Calculated properties

Within RPBE//r²SCAN+rVV10, the etch step (*Si)2Si(OH)2 + H2O(g) → (*Si)Si(OH)3 + *SiH (H2O breaking the Si-Si back bond; once the site has reacted with 1 H2O) on H-covered Si(111) with one adatom bound to each topmost Si (1.15 nm² supercell) (remark: r2SCAN+rVV10 missed its lab check on barriers) is found to have an activation barrier relative to the adsorbed reactants of 1.57 eV, a transition-state energy relative to the separated reactants of 1.34 eV and a back-reaction barrier of 1.53 eV. Within rev-vdW-DF2//r²SCAN+rVV10, the reaction SiH2Cl2(g) → SiH2Cl* + Cl* (dissociative adsorption; SiH2Cl goes to the As atom and Cl to the Si atom) at the two atoms of one dimer (bare Si and bare As) on otherwise H-covered Si(001)-2×1 (2.36 nm² cell) (remark: r2SCAN+rVV10 missed its lab check on barriers; a barrierless path may exist; a lower path may exist) is found to have an activation barrier relative to the adsorbed state of 0.63 eV, a transition-state energy relative to the separated reactants of 0.32 eV, a reverse barrier height E_b,rev of 0.69 eV and a ΔE‡_overall, largest rise from any state to a subsequent one of 0.63 eV. Within HSE06-D3(BJ)//r²SCAN+rVV10, the reaction AsHC(CH3)3* → AsH2* + CH2C(CH3)2(g) (β-hydride elimination; the group's β H atom goes to the As atom that bore the alkyl) at the two atoms of one dimer (Ge-AsHC(CH3)3 and Ge-H) on otherwise H-terminated Si(001)-(2×1) with a top layer of Ge (surface cell area 2.36 nm²) (remark: not checked against measurements; a lower path may exist; a structure isn't fully relaxed) is found to have a reaction barrier of 2.42 eV and a reverse activation barrier measured from the adsorbed final state of 1.42 eV. The reaction MeSH → SMe* + H* (by S-H scission; MeSH = methanethiol) on a-HfO2 (6.7 OH/nm²) (1.19 nm² surface unit cell) was studied in rev-vdW-DF2//r²SCAN+rVV10 (remark: r2SCAN+rVV10 missed its lab check on barriers; one patch of a glass that a learned potential made; other bonds change too), where its activation energy from the adsorbed state equals 0.41 eV and its transition-state energy relative to the separated reactants equals -0.34 eV. The etch step (*O)2Si(OH)2 + HCOOH(g) → (*O)Si(OCHO)(OH)2 + *OH (HCOOH breaking the Si-O back bond; once the site has reacted with 1 H2O) on (101) surface of α-cristobalite SiO2 with a single-silanol density of 4.9 nm⁻² (1.63 nm² supercell) was studied in HSE06-D3(BJ)//r²SCAN+rVV10 with a CCSD(T) cluster correction (remark: r2SCAN+rVV10 missed its lab check on barriers), where its activation barrier relative to the adsorbed reactants equals 1.48 eV, its transition-state energy relative to the separated reactants equals 0.65 eV and its back-reaction barrier equals 0.59 eV. The etch step (*N)2(*NH)SiBr + HF(g) + H2O(g) → (*N)2SiBrF···*NH2 + H2O(g) (HF adding across the Si-N back bond (to *NH), with H2O as the proton's relay) on NH2/NH-terminated β-Si3N4(0001) (6.0 NH2/nm², 6.0 NH/nm²) (1.50 nm² supercell) was studied in rev-vdW-DF2//r²SCAN+rVV10 (remark: r2SCAN+rVV10 missed its lab check on barriers), where its activation barrier relative to the adsorbed reactants equals 1.51 eV and its transition-state energy relative to the separated reactants equals 0.39 eV. Within r²SCAN+rVV10, the reaction [C2F3O2]* + HfCp(NMe2)3 → NMe2* + [C2F3O2]Hf(C5H5)(NMe2)2* (HfCp(NMe2)3 = (cyclopentadienyl)tris(dimethylamido)hafnium) at a full inhibitor layer of CF3COOH (bound by CF3COOH → C2O2F3* + ½ H2; 6.1 per nm²) on bare Cu(111) (1.48 nm² cell) (remark: not checked against measurements; a surface atom is drawn up, over an unknown barrier; an unconfirmed saddle; its electronic state is in doubt; the adsorbed precursor is ionized, so this holds only at about one per cell) is found to have an activation energy from the adsorbed state of 2.52 eV. The reaction As-As + H2O → As-OH + H-As of one molecule with one As-As bond in glassy As2Se3 (at one 2.52 Å bond picked for a low transition state, with the attacked As bonded to 2 Se and 1 As, and the leaving As to 2 Se and 1 As at angles of 86° and 96° to the bond) was studied in r²SCAN+rVV10 (remark: barely checked against measurements; a learned potential made the glass; other bonds change too; probably about 0.2 eV too low, to judge by coupled cluster on molecules; the highest of 2 saddles), where its activation energy relative to the molecule's lowest-energy state next to the bond equals 0.72 eV. Within rev-vdW-DF2//r²SCAN+rVV10, the reaction Mg(C5H5)2(g) + H* → MgC5H5* + C5H6(g) (exchange with a surface group; the molecule's C atom bonds to the surface group's H atom, and the rest of the molecule stays on the surface) at a surface Ga atom on H/GaN(0001) (0.75 ML H coverage, 1.05 nm² surface cell) (remark: not checked against measurements; crowded by its periodic images; other bonds change too) is found to have an activation barrier relative to the adsorbed state of 1.21 eV, a transition-state energy relative to the separated reactants of 0.30 eV and a reverse barrier (from the adsorbed state) of 0.64 eV. The reaction O-H* + SiMe3(NHSiMe3) → O-SiMe3* + SiMe3(NH2) (first ligand exchange) on hydroxylated α-Al2O3 substrate, (0001) face, bridging OH site density 15.3 nm⁻² (surface cell area 1.37 nm²) was studied in HSE06-D3(BJ)//r²SCAN+rVV10 (remark: r2SCAN+rVV10 missed its lab check on barriers), where its activation barrier relative to the adsorbed state equals 2.18 eV, its transition-state energy relative to the separated reactants equals 1.23 eV, its reverse activation barrier measured from the adsorbed final state equals 2.40 eV and its overall energy barrier including desorption (largest rise from any state to a later one) equals 2.18 eV. Within RPBE//r²SCAN+rVV10, the reaction O-H* + O-TiCl3* → (O)2TiCl2* + HCl (later ligand exchange; following O-H* + TiCl4 → O-TiCl3* + HCl; the grafted Ti is bonded to one O and one OH of the surface) on hydroxylated anatase TiO2(001) surface with a terminal OH density of 4.7 nm⁻² (surface cell area 1.28 nm²) (remark: r2SCAN+rVV10 missed its lab check on barriers) is found to have a reaction barrier of -0.07 eV, a reverse activation barrier measured from the adsorbed final state of 0.43 eV and an overall energy barrier including desorption (largest rise from any state to a later one) of 0.00 eV. The etch step (*C)3SiH + HF(g) + H2O(g) → (*C)3SiF + H2(g) + H2O(g) (HF replacing H, with H2O as the proton's relay) on 4H-SiC(0001), with one H on each top Si atom (0.98 nm² cell) was studied in r²SCAN+rVV10 (remark: this method missed its lab check on barriers; on the hexagonally stacked one of this polytype's two terraces), where its activation barrier relative to the adsorbed reactants equals 1.36 eV, its transition-state energy relative to the separated reactants equals 0.71 eV and its E(TS) − E(adsorbed products) equals 2.33 eV. The reaction SiH4(g) + Cl* → H* + SiH3Cl(g) (exchange with a surface group; the two bonds swap partners) at a surface Ge atom on Cl-covered Ge(110) (1.36 nm² cell) was studied in RPBE//r²SCAN+rVV10 (remark: not checked against measurements; includes the strain of a crowded layer), where its activation barrier relative to the adsorbed state equals 2.30 eV, its transition-state energy relative to the separated reactants equals 2.35 eV, its reverse activation barrier measured from the adsorbed final state equals 3.18 eV and its overall energy barrier including desorption (largest rise from any state to a later one) equals 2.35 eV. The reaction [C2H3O2]* + MoCl5 → Cl* + [C2H3O2]MoCl4* at a full inhibitor layer of acetic acid (bound by AcOH → C2H3O2* + ½ H2; 7.2 per nm²), less one molecule per cell, on bare (111) face of platinum (1.67 nm² surface unit cell) was studied in rev-vdW-DF2//r²SCAN+rVV10 (remark: not checked against measurements; the adsorbed precursor is ionized, so this holds only at about one per cell), where its activation energy from the adsorbed state equals 0.95 eV. Within HSE06-D3(BJ)//r²SCAN+rVV10 with a ωB97M-V cluster correction, the reaction H* + H* → H2(g) (recombinative desorption) at the two atoms of one dimer (Si-H and Si-H) on H-passivated Si0.25Ge0.75(001) with a 2×1 reconstruction (surface cell area 2.51 nm²) (remark: r2SCAN+rVV10 missed its lab check on barriers; one random arrangement of the alloy) is found to have a reaction barrier of 2.84 eV and a reverse activation barrier measured from the adsorbed final state of 0.65 eV. Within r²SCAN+rVV10, the reaction OctSH → C8H17S* + H* (by C-H scission; OctSH = 1-octanethiol) on bare (110) face of molybdenum (1.54 nm² surface unit cell) (remark: this method missed its lab check on barriers) is found to have an activation energy from the adsorbed state of 0.80 eV and a transition-state energy relative to the separated reactants of -1.76 eV. The reaction O-H* + MoCl5 → O-MoCl4* + HCl on Cu native-oxide surrogate, Cu2O(100) with 5.6 bridging OH per square nanometer (1.43 nm² surface unit cell) was studied in HSE06-D3(BJ)//r²SCAN+rVV10 (remark: r2SCAN+rVV10 missed its lab check on barriers; a lower path may exist; an electron probably moves on adsorption; includes a rearrangement of the surface; its electronic state is in doubt), where its activation energy from the adsorbed state equals 0.59 eV. Within ωB97M-V//r²SCAN+rVV10, the ligand transfer Cl* + HCOOH → HCOO* + HCl, which hands HCOO to a top Co atom (originally bonded to 5 Cl) on CoCl2(10-14) surface (surface unit cell of 1.49 nm²) (remark: r2SCAN+rVV10 missed its lab check on barriers) is found to have an activation barrier relative to the adsorbed state of 1.02 eV, a transition-state energy relative to the separated reactants of 0.13 eV, a reverse reaction barrier with the products still adsorbed of 0.12 eV and an overall barrier including desorption (largest rise from any state to a later one) of 1.31 eV. Within HSE06-D3(BJ)//r²SCAN+rVV10, the reaction Cl* + H* → HCl(g) (recombinative desorption) at an adatom and the nearest rest atom (N-H and Al-Cl) on (2×2) N-adatom reconstruction of AlN(0001) (otherwise H-covered) (surface cell area 1.00 nm²) (remark: r2SCAN+rVV10 missed its lab check on barriers; no saddle was found) is found to have a reaction barrier of 5.01 eV. Within RPBE//r²SCAN+rVV10, the reaction SiMe2Cl2 → SiC2H6* + Cl* + Cl* (SiMe2Cl2 = dichlorodimethylsilane) on bare (0001) face of ruthenium (1.01 nm² surface unit cell) (remark: r2SCAN+rVV10 missed its lab check on barriers) is found to have an activation energy from the adsorbed state of 0.67 eV and a transition-state energy relative to the separated reactants of 1.20 eV. Within RPBE//r²SCAN+rVV10, the reaction Ru(EtCp)2 → C14H17Ru* + H* (by C-H scission, with the H going to the surface's N; Ru(EtCp)2 = bis(ethylcyclopentadienyl)ruthenium) on bare TiN(100) (1.16 nm² cell) (remark: r2SCAN+rVV10 missed its lab check on barriers; crowded by its periodic images; its electronic state is in doubt) is found to have an activation energy from the adsorbed state of 1.51 eV.